* zircon-type hafnium(IV) silicate, Hf-site Pt: DD-RSH-CAM shortest Pt–O separation, defect charge -1 2.03 Å, magnitude of the Pt displacement from its lattice site for defect charge -1 0.42 Å, shortest Pt–O separation, defect charge -2 2.11 Å, magnitude of the Pt displacement from its lattice site for defect charge -2 0.00 Å, shortest Pt–O separation, defect charge -3 2.24 Å, magnitude of the Pt displacement from its lattice site for defect charge -3 0.01 Å